{"compound": "InI", "space_group": "#63", "system": "-0.8% strain applied along the [010] axis", "method": "PBEsol", "mean electron mass [m_e]": 0.18}
{"compound": "ordered CuGa0.5Al0.5Te2", "space_group": "#82", "system": "+1.2% strain applied along the [100] axis", "method": "PBE", "mean electron mass [m_e]": 0.06}
{"compound": "SnC7", "space_group": "#215", "method": "LDA", "mean electron mass [m_e]": 0.48}
{"compound": "ordered In0.6Ga0.4P", "space_group": "#160", "system": "biaxially strained by -4.5% in the (0001) plane", "method": "LDA", "mean electron mass [m_e]": 0.07}